Calculated properties

LDA gives Pb1 S2 Zn1 [Pmn21, #31] a volume of 24 Å³ per atom. PBEsol gives CsCl-type rhodium aluminide (biaxially strained by -2% in the (111) plane) a volume of 13 Å³ per atom. PBEsol gives Al1 Ga1 P2 [I-42d, #122] (biaxially strained by -1.5% in the (001) plane) an energy relative to the unstrained cell of 4.097 meV/atom and a mean in-plane stress, positive in tension of -2.103 GPa. PBEsol+D3(BJ) gives Al2In [C2/m] (remark: doubtful) a mean Fermi velocity of 13.60 10⁵ m/s.